Calculated properties

SbBO$_{3}$ (Pc, #7)
functional: r²SCAN, of the electrons alone
optical birefringence: 0.109
index of refraction: 1.829

CaMgNi4 (F-43m)
functional: r²SCAN, for the best-conducting or the mean polarisation
remark: above a zero of ε1 at 4.28 eV that is too damped to count
lowest plasmon excitation energy (polarization-averaged or polarized along the best-conducting direction): 8.77 eV

Er3Th (Pm-3m)
functional: DFT (r2SCAN)
ρ$_{calc}$: 9.81 g/cm³
DOS at the Fermi level: 1.183 per eV per atom

SrCu$_{2}$GeSe$_{4}$ (Ama2, #40)
functional: hybrid DFT (HSE06)
E$_{f}$: -0.8 eV per atom

HfTaTc (P4/nmm, #129)
functional: DFT (r2SCAN)
ρ$_{calc}$: 14.23 g/cm³
cohesive energy of the solid: 7.25 eV per atom
DOS at the Fermi level: 0.456 per eV per atom

Bi12ThO20 (I23)
functional: r²SCAN, averaged at 300 K
average hole effective mass: 1.62 m_0

ZnGa$_{2}$TiN$_{4}$ (P2$_{1}$, #4)
functional: DFT (r2SCAN)
calculated lowest direct bandgap: 3.03 eV

cinnabar-type HgO (P3121)
functional: DFT (r2SCAN)
m*$_{DOS}$,e: 2.35 m_0
electron effective mass in the lightest direction: 0.59 m_0
effective electron mass m$_{n}$* in the direction of largest mass: 2.57 m_0
CB to CB+1 separation ΔE at the CBM k-point: 2.29 eV
density of states effective mass of holes m$_{dh}$: 6.67 m_0
minimum eigenvalue of the hole effective-mass tensor: 1.60 m_0

Ti$_{5}$Re$_{2}$Zn (P4/mmm, #123)
functional: DFT (r2SCAN)
ρ$_{calc}$: 9.05 g/cm³
energy above the convex hull of competing phases: 57 meV atom⁻¹
cohesive energy of the solid: 5.28 eV per atom
DOS at the Fermi level: 0.83 per eV per atom

Rb$_{4}$RaSrAg$_{2}$ (R3m, #160)
functional: r²SCAN+rVV10
E$_{f}$: -0.1 eV per atom

NaPb3 (Pm-3m)
functional: isotropic Eliashberg theory in PBEsol
isotropic Eliashberg T$_{c}$: 4.3 K
experimental value: superconducting temperature = 5.62 K (L1_2)

ScSn2TaO6 (R3)
functional: the Bethe-Salpeter equation (on r²SCAN's bands)
S$_{1}$ exciton binding energy (BSE): 0.307 eV
energy of the first bright exciton relative to the lowest singlet exciton: 0.000 meV
energy difference ΔE between the first non-dark singlet state and the lowest singlet state: 0.000 meV
total oscillator strength of the lowest bright exciton: 1.33 per nm³
lowest bright exciton oscillator strength for optimally polarised light: 2.0 per nm³

rhombohedral CsTlI₃ (#148)
functional: r²SCAN+rVV10, averaged at 300 K
average hole effective mass: 0.62 m_0

SiO$_{2}$ (Pna2$_{1}$, #33)
functional: DFT (r2SCAN)
magnetic moment per atom: 0.0 Bohr magnetons per atom

Y2BiAs (R-3m)
functional: r²SCAN+rVV10
magnetic moment per atom: 0.0 Bohr magnetons per atom

SbSI (C2/m, #12), gap: own, wavelength: 589, thickness: 500
functional: r²SCAN+D4
calculated blueshift of the optical absorption onset from the electronic band gap: 0.22 eV
calculated Kane parameter E$_{p}$ for the transition across the lowest direct bandgap: 2.35 eV
polarization-dependent absorption edge shift: 0.20 eV
absorption coefficient at 589 nm: 5.60 per μm
theoretical maximum solar cell efficiency for a film 500 nm thick: 21.5 %
n at 589 nm: 4.11
experimental value: SbSI (phase not stated): refractive index = 2.7 (least principal value)

GdF$_{3}$ (P6$_{3}$/mmc, #194)
functional: DFT (r2SCAN)
E$_{f}$: -4.4 eV per atom
experimental value: GdF3 (Pnma): formation enthalpy = -1691 kJ/mol (298 K)

Ba8Hf7TiO24 (P4mm)
functional: DFT (r2SCAN)
ρ$_{calc}$: 8.02 g/cm³
energy above the convex hull of competing phases: 2 meV atom⁻¹
cohesive energy of the solid: 6.96 eV per atom

KSn$_{2}$Br$_{5}$ (I4/mcm, #140)
functional: r²SCAN+rVV10
calculated Kane parameter E$_{p}$ for the transition across the lowest direct bandgap: 0.00 eV

SiHF (Pnma, #62)
functional: hybrid DFT (HSE06)
calculated lowest direct bandgap: 2.99 eV

AgAsS (Pnma)
functional: hybrid DFT (HSE06)
calculated lowest direct bandgap: 0.72 eV

CaCd2P2 (P-3m1)
functional: DD-RSH-CAM with spin-orbit coupling
calculated energy by which the lowest direct gap exceeds the band gap with the DD-RSH-CAM functional: 0.00 eV

Lu$_{2}$PdPt (Fm$\bar{3}$m, #225)
functional: DFT (r2SCAN)
V/N: 20 A^3/atom

CaPtGa (Pnma)
functional: DFT (r2SCAN)
optical transmission window width above the lowest-energy plasmon: 0.00 eV
width of the photon-energy interval showing hyperbolic behaviour: 0.00 eV
perceptual lightness L*: 78
minimum plasma energy over polarizations: 3.43 eV

Cs3Pb2Br2Cl5 (I4/mmm)
functional: r²SCAN+rVV10
magnetic moment per atom: 0.0 Bohr magnetons per atom

Ca$_{2}$HgTe (Cmcm, #63)
functional: DFT (r2SCAN)
E$_{f}$: -1.2 eV per atom

Cs$_{2}$ZnTe$_{2}$ (Ibam, #72)
functional: hybrid DFT (HSE06)
calculated lowest direct bandgap: 3.10 eV

Tl$_{2}$TeCl$_{6}$ (Fm$\bar{3}$m, #225)
functional: hybrid DFT (HSE06)
calculated energy gap: 3.1 eV

Ca4Cu3In2P5 (P-6m2)
functional: hybrid DFT (HSE06)
calculated lowest direct bandgap: 1.15 eV
ρ$_{calc}$: 4.18 g/cm³

LiNb2ReIn2 (P4/mmm)
functional: DFT (PBEsol)
magnetic moment per atom: 0.0 Bohr magnetons per atom

Ti$_{2}$Nb$_{3}$Ga$_{3}$ (I4/m, #87)
functional: DFT (r2SCAN)
ρ$_{calc}$: 7.32 g/cm³
energy above the convex hull of competing phases: 28 meV atom⁻¹
cohesive energy of the solid: 5.08 eV per atom
DOS at the Fermi level: 0.69 per eV per atom

MoTe$_{2}$ (R3m, #160)
functional: DD-r²SCANH with spin-orbit coupling
energy by which the lowest direct gap exceeds the band gap with the DD-r2SCANH functional: 0.55 eV